La<sub>2</sub>ScInO<sub>6</sub> [P2<sub>1</sub>/c, No. 14] (at p = 6 GPa) was studied in r2SCANh, where its theoretical smallest valence-to-conduction band gap at the same k-point equals 5.467 eV.
Within HSE06 hybrid DFT, SnGe<sub>2</sub>C<sub>3</sub>Si<sub>2</sub> [P1, No. 1] (-2.4% equibiaxial strain in (001)) is found to have a theoretical smallest valence-to-conduction band gap at the same k-point of 0.704 eV, a ΔE vs. the undeformed cell of 15.05 meV/atom and a mean in-plane stress σ<sub>∥</sub> (positive = tensile) of -7.256 GPa.